rhombohedral Ag2CdPuO6 in R-3, #148 by r²SCAN -> net magnetic moment μ 0.20 Bohr magnetons per atom